Relaxed structures from a DFT study of the aqueous cleavage of the Si-C bond of Si(OH)3-CF3 (a cluster model of a low-k film, as made or after a plasma) by OH⁻; 3 further explicit waters

They can include metastable forms and fragments. Learned potentials proposed many of the starting structures.

The reactants' complex (1 C, 3 F, 10 H, 7 O and 1 Si atoms, charge -1, singlet), relaxed in B3LYP-D4 in a continuum of water:
22
pbc="F F F"
O -0.193 -1.161 -1.977
Si 0.045 -0.827 -0.389
O 0.561 0.619 -0.018
O 0.906 -2.105 0.172
C -1.714 -1.028 0.421
F -2.294 -2.249 0.217
F -1.699 -0.86 1.779
F -2.621 -0.116 -0.047
O -0.271 2.654 -1.454
O -1.149 0.952 -3.391
O 1.563 0.976 2.384
O 1.883 -1.711 2.673
H -0.567 -0.43 -2.536
H 0.085 1.904 -0.879
H 1.295 -2.021 1.082
H 0.507 3.165 -1.722
H -2.118 0.981 -3.41
H -0.88 1.663 -2.752
H 0.861 1.333 2.948
H 1.151 0.889 1.467
H 1.823 -0.719 2.678
H 2.827 -1.91 2.756

The products' complex (1 C, 3 F, 10 H, 7 O and 1 Si atoms, charge -1, singlet), relaxed in B3LYP-D4 in a continuum of water:
22
pbc="F F F"
O 2.584 0.432 -1.166
Si 1.252 1.021 -0.362
O 0.789 0.16 0.886
O 0.167 1.09 -1.605
C -0.938 -2.131 -0.62
F -2.095 -1.679 -1.141
F -1.227 -3.218 0.123
F -0.161 -2.535 -1.646
O 1.589 2.567 0.166
O 1.95 -2.147 1.445
O -1.681 0.427 1.696
O -2.387 1.536 -0.689
H 3.382 0.293 -0.636
H -0.433 -1.358 -0.024
H -0.766 1.28 -1.341
H 1.851 3.205 -0.513
H 1.813 -2.704 0.666
H 1.514 -1.273 1.212
H -1.697 1.026 2.457
H -0.705 0.34 1.441
H -2.232 1.189 0.229
H -2.571 2.48 -0.576

An intermediate (1 C, 3 F, 10 H, 7 O and 1 Si atoms, charge -1, singlet), relaxed in B3LYP-D4 in a continuum of water:
22
pbc="F F F"
O 0.57 -1.276 -0.234
Si 0.825 -0.059 0.882
O 0.022 -0.078 2.371
O 2.047 1.082 0.63
C 2.22 -1.22 1.741
F 3.269 -1.566 0.917
F 1.75 -2.429 2.204
F 2.833 -0.658 2.84
O -0.431 0.978 0.119
O -1.3 -1.079 -2.4
O -0.171 1.486 -2.539
O -2.887 -0.124 -0.273
H -0.086 -1.147 -0.951
H -0.836 0.37 2.377
H 1.774 1.864 0.13
H -0.561 1.828 0.566
H -2.012 -0.862 -1.76
H -0.951 -0.196 -2.655
H -0.78 2.202 -2.774
H -0.251 1.39 -1.554
H -3.029 -0.799 0.407
H -2.015 0.291 -0.044
